At the harmonic transition-state theory on rev-vdW-DF2 level, the reaction Ru(acac)3* + O* → Ru(CH3C(O)CHC(CH2)O)(acac)2* + OH* on Ru(10-15) (acac: acetylacetonate) (remark: this method missed its lab check on barriers) shows a log10 of the forward reaction rate per site in s⁻¹ at unit coverages and 200 °C of 1.1, a log10 of the forward reaction rate per site in s⁻¹ at unit coverages and 300 °C of 2.9, a log10 of the forward reaction rate per site in s⁻¹ at unit coverages and 400 °C of 4.1 and a log10 of the reverse reaction rate per site in s⁻¹ at unit coverages and 300 °C of -1.2.
At the HSE06 (partly with r2SCAN force constants) + T-matrix and Boltzmann transport level, W on Si's site in zinc-blende GeSi (space group F-43m) (ordered model, neutral, 2 unpaired electrons) (remark: the same calculation in r2SCAN missed its lab check; leaves out scattering by the defect's spin or reorientation; from a small supercell, whose images affect the defect strongly; the real, disordered material conducts heat much less well) shows a threshold defect concentration (10% decrease in lattice thermal conductivity κ_lat, 300 K) of 7.5e+17 per cm³ and a threshold defect concentration (50% decrease in lattice thermal conductivity κ_lat, 300 K) of 2.1e+19 per cm³.
At the DD-RSH-CAM level, the Ge_Al defect in AlAs (aluminum arsenide) (remark: a lower state may be missing; a further charge may be stable; this method missed its lab check) shows a highest stable defect charge state of 1 e.
At the optB88-vdW//rev-vdW-DF2 level, Cl transfer from Al(N(CH3)2)3Cl* to the Al/Ir-terminated IrAl(110) surface to give Al(N(CH3)2)3* and Cl* (remark: the same calculation in rev-vdW-DF2 missed its lab check) shows an Ea from the adsorbed reactant of 1.30 eV.
At the a mean-field microkinetic model on RPBE//rev-vdW-DF2 (worse than guessing on published processes) level, thermal (plasma-free) ALD of Rh on Rh(211), Rh(CH2CHCH2)3 + H2 chemistry (doses: 10 Pa for 2 s then 100 Pa for 10 s, with 5 s purges) (remark: this model missed its lab check; every site acts as a step edge in the model; the precursor already loosens a ligand as it lands; the model has no sink for the precursor's carbon, so any that stays limits growth) shows an ALD window start temperature (temperature scan 50 to 400 °C) of 175 °C.
At the r2SCAN ΔSCF level, an O atom (neighbours In at 2.16 Å (which has 6 O), In at 2.17 Å (6 O), In at 2.25 Å (5 O), In at 2.45 Å (6 O)) in amorphous In-Ga-Zn oxide (In:Ga:Zn = 4:1:1) (defect-free, quenched sample 3) (remark: not checked against measurements; a learned potential made the glass) shows an O 1s BE shift vs. mean O BE of the defect-free film of -0.17 eV.
According to B2GP-PLYP-D3(BJ)//ωB97X-D3(BJ), the gas-phase dissociation InMe(acac) → InMe + acac (acac: acetylacetonato) (remark: not checked against measurements) has a BDE at 0 K of 2.48 eV.
At the r2SCAN+rVV10 level, H2 adsorbed on a full inhibitor layer of butylphosphonic acid (bound by BuPO3H2 + OH* → PC4H10O3* + H2O; 5.4 per nm²) on a-Al2O3 with a surface OH coverage of 7.2 per nm² (1.11 nm² of surface per supercell) (remark: one patch of a glass that a learned potential made; the reference surface relaxed to a lower form; the slab has a lower form) shows an adsorption-induced change in cell dipole moment, positive with the positive end outward of -0.01 e Å, a ZPE correction to the adsorption energy of 0.06 eV and a ΔS_ads (harmonic, 250 °C, 1 bar) of -71 J/(mol K).
At the PBEsol + Kubo-Greenwood level, randomly placed interstitial H atoms in TiSi2 (space group Fddd) (2.9 per 100 lattice sites, atoms at rest, averaged over directions) (remark: not checked against measurements; the extrapolation to zero broadening is over 20% unsure; may be somewhat high, as the method gives the perfect crystal a resistivity too) shows a residual electrical resistivity of 4.2 μΩ cm and a specific residual resistivity of the defects ρ0/c of 1.5 μΩ cm per % of sites.
At the rev-vdW-DF2 level, a single F_Si defect 4.2 Å beneath the Si-terminated TaSi2(10-12) surface (remark: this method missed its lab check on pure metals) shows a F-for-Si substitutional energy with μ(F) = E(HF, gas) − ½E(H2, gas) and μ(Si) = E(solid Si) per atom of 2.94 eV.
At the r2SCAN+rVV10 level, one H2 molecule in amorphous SiOCN with 11% H (modelled as Si40O40N18C10H14) (at one cell's lowest site, centred 2.45 Å from the nearest atom of the undisturbed glass, closest contact H to H 2.42 Å, at rest) (remark: the glass is a bond-switching model) shows a net AIM charge on the molecule of 0.00 e, a bond distance within the molecule of 0.747 Å, a Δr_max of the host atoms of 0.02 Å and an E_strain (glass) of 0.00 eV.
At the rev-vdW-DF2 level, the reaction CHNH* → HCN* + H* on Si-terminated ZrSi2(021) (axes c < a < b) (remark: this method missed its lab check) shows an Ea from the adsorbed reactant of 1.16 eV.
According to r2SCAN+rVV10//rev-vdW-DF2, AlH(CH3)I surface species on an Al3Ta(110) slab with aluminum termination (remark: the same calculation in rev-vdW-DF2 missed its lab check) has an adsorption energy E_ads (negative = bound) of -2.32 eV and a ΔE_form (ref. Al(s), CH4(g), HI(g), H2(g)) of -2.16 eV.
According to detailed balance with unit sticking on RPBE//rev-vdW-DF2, adsorbed AlFI2 on Al/Co-terminated CoAl(110) (remark: the same calculation in rev-vdW-DF2 missed its lab check on binding energies; an adsorbate has partly split; some starts fell apart, so it may be short-lived) has a log₁₀ of the desorption rate coefficient in s⁻¹ at 200 °C of -4.9, a log₁₀ of the desorption rate coefficient in s⁻¹ at 300 °C of -1.1 and a log₁₀ of the desorption rate coefficient in s⁻¹ at 400 °C of 1.6.
At the LDA level, Mg-Zr co-doped wurtzite GaN with 12.5% Mg and 12.5% Zr on the cation sites (zero pressure, one Ga36Mg6Zr6N48 SQS) (remark: not checked against measurements) shows an a-axis lattice constant of 3.237 Å and a c lattice parameter of 5.153 Å.
According to r2SCAN ΔSCF, an O atom (of a hydroxyl; neighbours Ga at 1.88 Å (which has 5 O), Ga at 2.08 Å (6 O); H at 0.968 Å; 0.97 Å from the defect) at interstitial H (charge -1; as a hydroxyl; nearest metals Ga at 2.4 Å, Ga at 2.4 Å, Ga at 2.8 Å, Ga at 3.2 Å and Ga at 3.4 Å) in Ga2O3 with an amorphous structure (remark: a learned potential made the glass; metals trap two of the electrons, and in HSE06 such forms are almost never as stable as charge +1; includes a lasting rearrangement of the glass; without the cell's charged background, about 0.2 eV higher per unit of positive charge) has an O 1s BE shift vs. mean O BE of the defect-free film of 0.87 eV.
According to ωB97M-V//ωB97X-D3(BJ), the gas-phase ion-pair formation e⁻ + Sn(nBu)Cl3 → SnCl3⁻ + nBu⁺ (rearranged) + e⁻ (remark: not checked against measurements) has a thermochemical onset at 0 K of 5.72 eV.
According to r²SCAN, RuAl (space group Pm-3m) (in shear on (112) along [-1-11], other stresses relaxed) (remark: not checked against measurements; approximate; only a few wavevectors were tested) has an ideal strength (true stress, limited by phonon instability) of 17.1 GPa and an engineering shear strain at the onset of instability of 21.2 %.
At the r²SCAN level, Zn-Ti co-doped wurtzite AlN with 4.17% Zn and 4.17% Ti on the cation sites (zero pressure, one Al44Zn2Ti2N48 SQS) shows a κ⊥ (static, perpendicular to c, fixed strain) of 8.23 and a static dielectric tensor component ε33 at fixed strain of 9.94.
At the LAK + a wind-force scattering model level, the jump of one host Al atom into a neighboring Al vacancy in Zr4Al3 (space group P6/mmm) (2.72 Å jump with fractional vector 0.5, 0.5, 0) (remark: the same calculation in r2SCAN missed its lab check; its sign is often wrong in transition metals) shows a K (= Z*w·ρ, j ∥ jump direction, negative along the electron flow) of 32 μΩ cm.
At the r2SCAN+rVV10 level, one Ag atom on defect-free freestanding single-layer 1H-MoSe2 (remark: not checked against measurements) shows an energy barrier for passing through the monolayer from the landing site of 4.03 eV.
According to RPBE, the stack of fcc copper (111) topped by C40-phase TaSi2 (0001) (stacking from bottom to top, 13:4 coincidence cell, strain ≤ 2.4%, close-packed rows rotated by 14° from one crystal to the next) (remark: the same calculation in r2SCAN missed its lab check; an idealized interface) has a Wad (TaSi2 on Cu) of 2.20 J/m².
According to ωB97M-V with measured sublimation enthalpies, the net reaction Mo(C6H6)2(gas) + 6 CH3CH2OH(gas) → Mo(solid) + 6 CH3CHO(gas) + 6 C2H4(gas) (remark: this method missed its lab check) has a reaction enthalpy at 298 K of 3.83 eV.
At the LDA level, rocksalt MgO with 4 Mg replaced by Be in a supercell of 16 formula units (one stress-free quasi-random supercell, space group: P1, pseudocubic axes: a ≤ b ≤ c, single domain, temperature: 0 K, strain: fixed) (remark: the same calculation in r2SCAN+rVV10 missed its lab check; r2SCAN+rVV10 misses the rise in permittivity seen in real (Be,Mg)O films) shows a mean static relative permittivity of 9.80, a static dielectric constant ε0 in the a direction of 9.44, a static dielectric constant along b of 9.93 and a static permittivity parallel to the c axis of 10.0.